According to r2SCAN shifted to the HSE06 gap, Na$_{3}$AgZr$_{2}$Se$_{6}$ [C2/m, #12] has a n(589 nm, E ⊥ ab) of 2.90, a refractive index along the a axis at 589 nm of 3.95 and a refractive index along the b axis at 589 nm of 4.03.
At the r2SCAN+rVV10 shifted to the HSE06 gap level, Sr$_{2}$GaAlTe$_{5}$ [Cmc2$_{1}$, #36] shows a refractive index along the a axis at 589 nm of 3.27, a refractive index along the b axis at 589 nm of 3.05 and a refractive index n in the crystallographic c direction at λ = 589 nm of 3.50.
At the r2SCAN shifted to the HSE06 gap level, ZnSeO$_{3}$ [Pbca, #61] shows a refractive index along the a axis at 589 nm of 1.93, a refractive index along the b axis at 589 nm of 1.96 and a refractive index n in the crystallographic c direction at λ = 589 nm of 1.81.
At the r2SCAN shifted to the HSE06 gap level, SnO(SO$_{4}$) [C2/c, #15] shows a n (λ = 589 nm, E nearly ⊥ bc) of 1.68, a refractive index along the b axis at 589 nm of 1.71 and a RI at 589 nm (4° from the c axis) of 1.74.
According to r2SCAN+rVV10 shifted to the HSE06 gap, BaMg2BiSb [P3m1] has a refractive index at 589 nm (E ⊥ c) of 4.13 and a refractive index n in the crystallographic c direction at λ = 589 nm of 4.52.
According to r2SCAN shifted to the HSE06 gap, KCuRuF$_{6}$ [C2, #5] has a refractive index n in the crystallographic c direction at λ = 589 nm of 1.51, a refractive index along the b axis at 589 nm of 2.11 and a refractive index along the a axis at 589 nm of 3.77.
At the r2SCAN+rVV10 shifted to the HSE06 gap level, C$_{10}$H$_{10}$N$_{5}$O$_{6}$V [P$\bar{1}$, #2] shows a principal refractive index at 589 nm (27° from a) of 1.72, a RI at 589 nm (34° from the c axis) of 1.80 and a real part of the refractive index at 589 nm with the electric field 29° off the b axis of 1.94.
At the r2SCAN shifted to the HSE06 gap level, Rb$_{2}$Zr$_{6}$O$_{13}$ [C2/m, #12] shows a refractive index along the b axis at 589 nm of 1.88, a refractive index along the a axis at 589 nm of 1.90 and a n(589 nm, E ⊥ ab) of 1.96.
At the r2SCAN+rVV10 shifted to the HSE06 gap level, ordered AgBr$_{0.75}$Cl$_{0.25}$ [Pmmn, #59] shows a refractive index along the a axis at 589 nm of 2.10, a refractive index along the b axis at 589 nm of 2.08 and a refractive index n in the crystallographic c direction at λ = 589 nm of 2.11.
According to r2SCAN shifted to the HSE06 gap, Ir$_{2}$S$_{3}$ [R$\bar{3}$c, #167] has a refractive index at 589 nm (E ⊥ c) of 4.49 and a refractive index n in the crystallographic c direction at λ = 589 nm of 4.64.
At the r2SCAN+rVV10 shifted to the HSE06 gap level, Lu(ClO$_{4}$)$_{3}$·3H$_{2}$O [P$\bar{1}$, #2] shows an index of refraction at 589 nm for light polarized almost perpendicular to the ac-plane of 1.60, a principal refractive index at 589 nm (38° from a) of 1.61 and a RI at 589 nm (48° from the c axis) of 1.62.
According to r2SCAN+U shifted to the HSE06 gap, Na$_{2}$InCrF$_{8}$ [Cmmm, #65] has a refractive index along the a axis at 589 nm of 1.47, a refractive index along the b axis at 589 nm of 1.42 and a refractive index n in the crystallographic c direction at λ = 589 nm of 1.47.
At the r2SCAN shifted to the HSE06 gap level, HgPuV$_{2}$O$_{8}$ [C2/m, #12] shows a RI at 589 nm (17° from the c axis) of 1.99, a refractive index along the b axis at 589 nm of 2.02 and a principal refractive index at 589 nm (24° from a) of 2.10.
At the r2SCAN shifted to the HSE06 gap level, matlockite-type SrClF [P4/nmm, #129] shows a refractive index at 589 nm (E ⊥ c) of 1.69 and a refractive index n in the crystallographic c direction at λ = 589 nm of 1.67. Experimentally, SrClF (P4/nmm) has a refractive index of 1.651 (tetragonal, at 589 nm, in the basal plane) and a refractive index of 1.627 (tetragonal, at 589 nm, along c).
According to r2SCAN+U+rVV10 shifted to the HSE06 gap, tetragonal Rb₂WBr₂Cl₄ [I4/mmm] has a refractive index at 589 nm (E ⊥ c) of 2.04 and a refractive index n in the crystallographic c direction at λ = 589 nm of 2.00.
At the r2SCAN+U shifted to the HSE06 gap level, BaVF$_{6}$ [P$\bar{1}$, #2] shows a real part of the refractive index at 589 nm with the electric field 36° off the b axis of 1.61, a RI at 589 nm (12° from the c axis) of 1.62 and a principal refractive index at 589 nm (44° from a) of 1.66.